First-principles data

ordered Ga0.75Al0.25P0.25As0.75 (space group P3m1) (+1% isotropic strain within the (0001) plane) was studied in GFN1-xTB (tight binding), where its lowest zone-centre optic mode frequency (negative when imaginary) equals 43.06 cm⁻¹.

Within r2SCAN, ordered In0.6Ga0.2Al0.2As (space group Cm) is found to have a lowest zone-centre optic mode frequency (negative when imaginary) of 50.52 cm⁻¹.